DFT results

Ti3TaGa2C2 in P3m1, (11-20) surface, 6.1 Å film; PET-OMat-S (machine-learned potential); surface energy 2.3 J/m2
ZnGeO3 in Pnma, (100) surface, 5.1 Å film; r²SCAN+SOC (remark: doubtful: it includes the strain energy of another functional's geometry); surface energy 1.1 J/m2
RuPu(110) surface in Pm-3m, 4.7 Å slab; PBEsol (remark: doubtful); surface energy 1.3 J/m2
GaAuMg2Sr(100) surface in I4mm, 6.6 Å slab; LDA (remark: doubtful: it includes the strain energy of another functional's geometry); surface energy 0.9 J/m2
Cs2BaCd2O4 in C2/m, (010) surface, 7.9 Å film; PBEsol; surface energy 0.4 J/m2
HfScGe4(010) surface in Amm2, 7.6 Å slab; PBEsol; surface energy 1.7 J/m2
FePt3Ga in C2/c, (100) surface, 4.4 Å film; HISS (remark: doubtful: it includes the strain energy of another functional's geometry); surface energy 1.5 J/m2
NpO2 in Fm-3m, (110) surface, 9.4 Å film; MACE-MPA-0 (machine-learned potential); surface energy 1.3 J/m2
HfTi2Al2 in P4/mbm, (100) surface, 11.1 Å film; MACE-MPA-0 (machine-learned potential); surface energy 1.8 J/m2
Au3CuIn2Sn6 in P-3m1, (10-10) surface, 3.8 Å film; r²SCAN+D3(BJ); surface energy 0.7 J/m2
Nb2WMo in F-43m, (110) surface, 4.5 Å film; PBEsol; surface energy 2.8 J/m2
IrRu(10-10) surface in P-3m1, 7.0 Å slab; WC (remark: doubtful: it includes the strain energy of another functional's geometry); surface energy 3.1 J/m2
Zr3O(11-20) surface in P6322, 14.0 Å slab; SevenNet-0 (machine-learned potential); surface energy 1.8 J/m2
Mg4YAg in Pmma, (001) surface, 22.9 Å film; PET-MAD-S 1.6 (machine-learned potential); surface energy 1.0 J/m2
ZnPd4Sc2Y(11-20) surface in R-3m, 4.6 Å slab; r²SCAN; surface energy 1.2 J/m2
FeMn3(10-11) surface in P63/mmc, 11.5 Å slab; PBEsol; surface energy 3.8 J/m2
Ga2Ag3Sr(110) surface in C2/m, 8.2 Å slab; r²SCAN+SOC (remark: doubtful: it includes the strain energy of another functional's geometry); surface energy 0.9 J/m2
HgK2Cl4(010) surface in C2/m, 6.2 Å slab; HSE06; surface energy 0.2 J/m2
ordered Cs0.5Li0.5CuBr2(001) surface in I222, 13.5 Å slab; r²SCAN+D4+SOC (remark: doubtful: it includes the strain energy of another functional's geometry); surface energy 0.1 J/m2
RuCs4O4(010) surface in C2/m, 13.2 Å slab; HSE06; surface energy 0.4 J/m2
GaCoRhFe(110) surface in F-43m, 4.1 Å slab; optPBE-vdW (remark: doubtful: it includes the strain energy of another functional's geometry); surface energy 1.8 J/m2
Sn2In3NiY3(10-10) surface in P-62m, 13.0 Å slab; SevenNet-0 (machine-learned potential); surface energy 0.7 J/m2
GaZnAg2Sc4(11-20) surface in R-3m, 4.7 Å slab; r²SCAN; surface energy 1.3 J/m2
Pt4Pd4Bi in I4/mmm, (100) surface, 16.9 Å film; MACE-MPA-0 (machine-learned potential); surface energy 1.6 J/m2